Q: What does DFT-LDA give for NiSnSb (space group Pmn21)?
A: The computed bandgap is 0.00 eV.

Q: What does optPBE-vdW give for Sr6Cd4GeP7 (space group P1) (middle pair) (remark: doubtful: it includes the strain energy of another functional's geometry)?
A: The pair binding energy (negative = bound) is 0.477 eV.

Q: What does HSE give for a neutral Ga vacancy (V_Ga) (site 3 of 5) in Ba2CuGa7 (space group P4mm) (30-site supercell)?
A: The DOS within ~0.4 eV of EF is 0.329 states/eV per atom.

Q: What does r²SCAN give for a neutral Al vacancy (V_Al) in ordered ZrPtGa0.5Al0.5 (space group P-6m2) (36-site supercell)?
A: The average outward displacement of the defect's nearest neighbors is 0.082 Å and the greatest distance moved by any host atom is 0.276 Å.

Task: estimate the HSEsol+SOC result for a (100) film of NbIr2Cu (about 8 Å thick ({110} on the underlying tetragonal axes), with Ag for the outermost Cu).
Answer: WF 4.64 eV

Q: What does DFT-LDA give for Ca substituting for Rb in RbKS (space group Pnma) (1 in 8)?
A: The computed widest DOS gap near the Fermi level EF is 1.707 eV and the computed electronic gap between occupied and empty levels is 0.000 eV.

Task: estimate the OFR2 result for Ba2MgSn2 (space group C2/m) (remark: doubtful: it includes the strain energy of another functional's geometry).
Answer: heat of formation -0.69 eV per atom

Q: What does HSE12s+SOC give for ZnBi2O4 (space group C2/m)?
A: The computed bandgap is 3.18 eV.

Q: What does MACE-MPA-0 (machine-learned potential) give for Mn substituting for Ni (next to 4 Ir and 8 Ni) in IrRhNi2 (space group P4mm) (1 in 16)?
A: The energy of substitution is -0.53 eV.

Q: What does r²SCAN give for the (1 0 0) surface plane of Sc4RuCo (space group I422) (15.6 Å thick)?
A: The average distance from each atom to its closest neighbor is 2.557 Å, the film thickness (nucleus to nucleus) is 14.71 Å and the shortest interatomic distance is 2.372 Å.

Task: estimate the GGA-PBEsol result for SrZnIn2Sn (space group I4mm) (remark: without LO-TO splitting).
Answer: ω_max(Γ) 198 1/cm

Task: estimate the DFT-LDA result for the (101) surface of ZrBi (space group P4/nmm) (13.4 Å film) (remark: doubtful: it includes the strain energy of another functional's geometry).
Answer: surface energy 1.20 J/m^2

Task: estimate the HSE12s result for the (0001) surface plane of RhCu2 (space group P-3m1) (18.8 Å thick).
Answer: DOS within ~0.2 eV of EF 0.388 states/eV per atom

Task: estimate the GGA-PBEsol result for As substituting for Si in Cu5Si2S7 (space group P1) (1 in 4).
Answer: energy of substitution 1.88 eV

Q: What does HSE03 give for the (1 1 0) surface plane of Mn5ZnGa4 (space group P4/mmm) (7.6 Å thick)?
A: The DOS within ~0.2 eV of EF is 0.381 states/eV per atom, the spin polarisation near the Fermi level is -15.80 % and the largest local magnetic moment (spin contribution) is 4.305 Bohr magnetons.

Task: estimate the GGA-PBEsol result for the (0 0 1) surface plane of indium monophosphide (InP) (space group P42/mnm) (6.2 Å thick).
Answer: surface energy 0.71 J/m^2
In experiments on InP (F-43m), the surface energy is 0.86 J/m² ((110) face, fracture surface energy).